## Mn-Fe-Ni compound MnFeNi₂ (space group I4̄m2), ε_[100] = +0.75%, uniaxial
MEAM (force field) results
remark: not the ground state
volume: 11.6 Å^3/atom

## InGaS₂ (indium gallium sulfide) (space group P6̄m2)
vdW-DF-cx results
hole conductivity effective mass (directional harmonic mean): 0.321 m_0